Calculated properties

B1 magnesium oxide, Os replacing Mg (OsMg), charge +2, spin 1, about D4h symmetry by HSE06 => net spin magnetization summed over all Mg sites 0.01 electrons, net spin magnetization summed over all O sites 0.50 electrons, net spin magnetization summed over all Os sites 1.48 electrons